r²SCAN predicts that monoclinic In<sub>2</sub>Cu<sub>4</sub>La<sub>3</sub> in C2/m has a 44 component of the elastic stiffness tensor in Voigt notation of 36.7 GPa, a 55 component of the elastic stiffness tensor in Voigt notation of 14.2 GPa, a 66 component of the elastic stiffness tensor in Voigt notation of 26.0 GPa, a 15 component of the elastic stiffness tensor in Voigt notation of 2.8 GPa, a 25 component of the elastic stiffness tensor in Voigt notation of -0.3 GPa and a 35 component of the elastic stiffness tensor in Voigt notation of 1.1 GPa. r²SCAN predicts that hexagonal Ga<sub>2</sub>Ti<sub>6</sub>P in P-62m has a 11 component of the elastic stiffness tensor in Voigt notation of 251 GPa, a 12 component of the elastic stiffness tensor in Voigt notation of 77.9 GPa, a 13 component of the elastic stiffness tensor in Voigt notation of 98.4 GPa, a 33 component of the elastic stiffness tensor in Voigt notation of 203 GPa and a 44 component of the elastic stiffness tensor in Voigt notation of 95.8 GPa. r²SCAN gives KVTeO5 in P21/c a 46 component of the elastic stiffness tensor in Voigt notation of 6.3 GPa. r2SCAN+rVV10 predicts that triclinic Au<sub>3</sub>Sb<sub>2</sub>Te<sub>2</sub> in P-1 has a 11 component of the elastic stiffness tensor in Voigt notation of 44.2 GPa, a 12 component of the elastic stiffness tensor in Voigt notation of 58.1 GPa, a 13 component of the elastic stiffness tensor in Voigt notation of 32.1 GPa, a 22 component of the elastic stiffness tensor in Voigt notation of 107 GPa, a 23 component of the elastic stiffness tensor in Voigt notation of 63.3 GPa and a 33 component of the elastic stiffness tensor in Voigt notation of 61.2 GPa. r²SCAN gives hexagonal Al<sub>5</sub>Fe<sub>2</sub> in P6<sub>3</sub>/mmc a 11 component of the elastic stiffness tensor in Voigt notation of 230 GPa, a 12 component of the elastic stiffness tensor in Voigt notation of 64.3 GPa, a 13 component of the elastic stiffness tensor in Voigt notation of 63.0 GPa, a 33 component of the elastic stiffness tensor in Voigt notation of 229 GPa and a 44 component of the elastic stiffness tensor in Voigt notation of 99.2 GPa. r²SCAN predicts that orthorhombic YCa<sub>3</sub>S<sub>4</sub> in Cmmm has a 11 component of the elastic stiffness tensor in Voigt notation of 130 GPa, a 12 component of the elastic stiffness tensor in Voigt notation of 23.8 GPa, a 13 component of the elastic stiffness tensor in Voigt notation of 57.3 GPa, a 22 component of the elastic stiffness tensor in Voigt notation of 162 GPa, a 23 component of the elastic stiffness tensor in Voigt notation of 23.2 GPa and a 33 component of the elastic stiffness tensor in Voigt notation of 131 GPa. r²SCAN predicts that orthorhombic NiK<sub>2</sub>P<sub>2</sub> in Cmcm has a 44 component of the elastic stiffness tensor in Voigt notation of 23.9 GPa, a 55 component of the elastic stiffness tensor in Voigt notation of 12.1 GPa and a 66 component of the elastic stiffness tensor in Voigt notation of 17.6 GPa. r2SCAN+rVV10 gives triclinic C<sub>34</sub>H<sub>18</sub>O<sub>20</sub>Sr<sub>5</sub> in P-1 a 11 component of the elastic stiffness tensor in Voigt notation of 65.3 GPa, a 12 component of the elastic stiffness tensor in Voigt notation of 18.3 GPa, a 13 component of the elastic stiffness tensor in Voigt notation of 8.2 GPa, a 22 component of the elastic stiffness tensor in Voigt notation of 52.9 GPa, a 23 component of the elastic stiffness tensor in Voigt notation of 11.9 GPa and a 33 component of the elastic stiffness tensor in Voigt notation of 38.4 GPa. r²SCAN gives rhombohedral RhScSr<sub>3</sub>O<sub>6</sub> in R-3c a 11 component of the elastic stiffness tensor in Voigt notation of 209 GPa, a 12 component of the elastic stiffness tensor in Voigt notation of 80.8 GPa, a 13 component of the elastic stiffness tensor in Voigt notation of 66.7 GPa, a 33 component of the elastic stiffness tensor in Voigt notation of 277 GPa, a 44 component of the elastic stiffness tensor in Voigt notation of 66.4 GPa and a 14 component of the elastic stiffness tensor in Voigt notation of 10.6 GPa. r²SCAN gives cubic AlWTa<sub>6</sub> in Pm-3 a 11 component of the elastic stiffness tensor in Voigt notation of 333 GPa, a 12 component of the elastic stiffness tensor in Voigt notation of 142 GPa and a 44 component of the elastic stiffness tensor in Voigt notation of 78.0 GPa. r²SCAN gives monoclinic Ga<sub>4</sub>In<sub>5</sub>Zn in C2/m (remark: elastically unstable) a 44 component of the elastic stiffness tensor in Voigt notation of 1.8 GPa, a 55 component of the elastic stiffness tensor in Voigt notation of 4.5 GPa, a 66 component of the elastic stiffness tensor in Voigt notation of -2.1 GPa, a 15 component of the elastic stiffness tensor in Voigt notation of 1.1 GPa, a 25 component of the elastic stiffness tensor in Voigt notation of 2.5 GPa and a 35 component of the elastic stiffness tensor in Voigt notation of -3.7 GPa. r²SCAN predicts that monoclinic ZnNa<sub>2</sub>O<sub>2</sub> in P2<sub>1</sub>/c has a 44 component of the elastic stiffness tensor in Voigt notation of 35.6 GPa, a 55 component of the elastic stiffness tensor in Voigt notation of 28.8 GPa, a 66 component of the elastic stiffness tensor in Voigt notation of 35.8 GPa, a 15 component of the elastic stiffness tensor in Voigt notation of -3.5 GPa, a 25 component of the elastic stiffness tensor in Voigt notation of -1.4 GPa and a 35 component of the elastic stiffness tensor in Voigt notation of -1.2 GPa. r²SCAN predicts that tetragonal CuIrLa<sub>2</sub>As<sub>2</sub>O<sub>2</sub> in P-4m2 has a 11 component of the elastic stiffness tensor in Voigt notation of 174 GPa, a 12 component of the elastic stiffness tensor in Voigt notation of 61.1 GPa, a 13 component of the elastic stiffness tensor in Voigt notation of 71.5 GPa, a 33 component of the elastic stiffness tensor in Voigt notation of 111 GPa, a 44 component of the elastic stiffness tensor in Voigt notation of 32.6 GPa and a 66 component of the elastic stiffness tensor in Voigt notation of 41.2 GPa. r2SCAN+rVV10 predicts that K2NdP2S7 in P21/c has a 44 component of the elastic stiffness tensor in Voigt notation of 13.2 GPa, a 55 component of the elastic stiffness tensor in Voigt notation of 21.1 GPa, a 66 component of the elastic stiffness tensor in Voigt notation of 7.3 GPa, a 15 component of the elastic stiffness tensor in Voigt notation of 7.5 GPa, a 25 component of the elastic stiffness tensor in Voigt notation of 5.1 GPa and a 35 component of the elastic stiffness tensor in Voigt notation of 11.2 GPa. r²SCAN predicts that tetragonal Sn<sub>2</sub>Mg<sub>4</sub>Ca in P4<sub>2</sub>/mnm has a 11 component of the elastic stiffness tensor in Voigt notation of 74.6 GPa, a 12 component of the elastic stiffness tensor in Voigt notation of 23.9 GPa, a 13 component of the elastic stiffness tensor in Voigt notation of 25.5 GPa, a 33 component of the elastic stiffness tensor in Voigt notation of 95.9 GPa, a 44 component of the elastic stiffness tensor in Voigt notation of 24.7 GPa and a 66 component of the elastic stiffness tensor in Voigt notation of 14.5 GPa. r²SCAN gives orthorhombic Sn<sub>2</sub>In<sub>4</sub>Ba in Cmmm a 44 component of the elastic stiffness tensor in Voigt notation of -1.6 GPa, a 55 component of the elastic stiffness tensor in Voigt notation of 5.0 GPa and a 66 component of the elastic stiffness tensor in Voigt notation of 5.4 GPa.